Simulation summary

Task: estimate the PBEsol result for Co3Si2Ge [#164] (remark: doubtful: the cell and its end members may not have kept one structure).
Answer: energy of mixing from CoSi and CoGe in the Pm-3m structure 25.92 meV/atom

Task: estimate the LDA result for Co3SiGe2 [#164] (remark: doubtful: it includes the strain energy of another functional's geometry).
Answer: energy of mixing from CoSi and CoGe in the Pm-3m structure 26.83 meV/atom